With DD-r2SCANH with spin-orbit coupling, we obtain for AgMgVO4 (Pnma) a calculated band gap of 4.65 eV.